First-principles data

Pd in Fm-3m, #225, I<sub>i</sub>, alternative low-energy site, I coordinated by 7 Pd, 1.79 Å from the nearest ideal Pd position by DFT-r2SCAN (remark: run without spin, though r2SCAN would give the crystal moments) → shortest I-Pd distance 2.37 Å